First-principles data

Formula  Space group  Case  Method  Remark  Result
Al4BiLa3O12  Im-3m, no. 229  -  GGA-PBEsol  -  formation energy from the elements -3.13 eV atom⁻¹
Pb5S2Se2Te  R-3m  (11-20) surface, 4.3 Å film  GGA-PBE  -  conduction band minimum below the vacuum level 3.22 eV
Sb2Se2Te  R3m, no. 160  neutral point defect V_{Sb} (next to 3 Se and 3 Te), supercell of 35 atoms  DFT-LDA  -  computed energy of the lowest unoccupied state relative to the highest occupied state 0.000 eV
NiPdFeMn(110) slab  Pmm2, no. 25  4.3-Å-thick slab  PET-OMat-S (machine-learned potential)  -  surface formation energy 1.56 J/m2
CuInSe2  P-4m2  Zn substituting for In, 1 in 8  r²SCAN  -  computed energy of the lowest unoccupied state relative to the highest occupied state 0.000 eV
GeBiSbTe4  -  point defect Sn_{Sb} in a sheet, 1/4 substitution  GGA-PBEsol  -  lattice parameter along the a axis 4.217 Å; thickness between the outermost atoms 10.99 Å; mean dopant-site bond length (CN = 6) 3.075 Å; per-atom area change ΔA/A0 -0.006 %
Cu3Co(110) slab  Pmmm, no. 47  6.1-Å-thick slab  BLYP  doubtful: it includes the strain energy of another functional's geometry  surface formation energy 1.20 J/m2
CuScOTe  Pmm2, no. 25  neutral point defect Cu_{i}, supercell size: 32 atoms, reference: pure elements  r²SCAN  doubtful: it includes the strain energy of another functional's geometry  formation energy 0.54 eV
Al2Mo3Nb3  Pmm2, no. 25  -  GGA-PBEsol  doubtful  DOS within ~0.4 eV of EF 0.820 states/eV per atom
LiC(100) slab  Immm, no. 71  7.3-Å-thick slab  DFT-LDA  -  ionization potential (IP) 6.19 eV
CsRbSnI6  F-43m  -  revPBE  -  highest Γ-point phonon frequency of the simulation cell 145.4 cm-1
beta-cristobalite SiO2  I-42d  neutral Si vacancy, under +1% of biaxial strain in the (001) plane, 24-atom cell  MS2  -  net spin magnetisation per cell 4 μB; max. atomic spin moment ms 0.517 μB
ScGaAlN3  Imm2  (010) surface, 4.4 Å film  HSE  -  computed electronic band gap 2.92 eV
α-SnO  P4/nmm, no. 129  point defect Sb_{Sn}, doped with 25% antimony  DFT-LDA  -  DOS within ~0.4 eV of EF 0.203 states/eV per atom
Al6Ga(100) slab  C2/m, no. 12  14.1-Å-thick slab  GGA-PBEsol  -  vacuum work function 4.03 eV
marcasite-type RuSb2  -  ε_biaxial = -2.4%, strain plane (001)  mBJ  -  computed energy of the lowest unoccupied state relative to the highest occupied state 0.108 eV
TiSiO4  Cmmm, no. 65  point defect F_{O} (next to 2 Si and 1 Ti), doped with 12.5% fluorine  GGA-PBE  -  lattice parameter along the a axis 6.213 Å; b lattice parameter 6.524 Å; lattice parameter c 2.817 Å; mean dopant-site bond length (CN = 3) 2.085 Å; per-atom volume change ΔV/V0 2.153 %
alpha-WP2  -  -  GGA-PBE  -  formation energy from the elements -0.39 eV atom⁻¹
Ga2In2As3Sb  Amm2, no. 38  point defect Pb_{In}, doped with 25% lead  GGA-PBEsol  -  computed energy of the lowest unoccupied state relative to the highest occupied state 0.000 eV
MgTiO3  P-1  neutral O vacancy (site 2 of 3), 30-atom cell  r²SCAN  -  greatest distance moved by any host atom 0.176 Å
Cu2NbTi(100) slab  P2/m, no. 10  14.4-Å-thick slab  r²SCAN  -  vacuum work function 3.79 eV
cubic CdSe(110) slab  F-43m, no. 216  10.8-Å-thick slab  Stillinger-Weber (force field)  -  surface formation energy 0.78 J/m2
β-ZrNCl  -  nanosheet, 2 layers thick  PBE+D3(BJ)  -  conduction-band effective mass 0.57 m_e
CdHgS2  P3m1  (11-20) surface, 8.3 Å film  GGA-PBE  -  ionization potential (IP) 5.88 eV